Simulation summary

Q: What does r2SCAN+rVV10 give for As-doped 2H-MoTe2 (P63/mmc, 6.25% of Te sites substituted, 1.6×10²¹ cm⁻³) (bulk layered material, dopants in the neutral charge state, periodically repeated, pristine-host r2SCAN+rVV10 cell parameters, 3m point symmetry at the dopant site) (remark: not checked against measurements)?
A: The interatomic distance from As averaged over its first nearest neighbors (1NN) is 2.520 Å, the As offset from the regular lattice position is 0.15 Å and the mean radius R1 of the replaced atom's first coordination shell in the dopant-free host is 2.722 Å.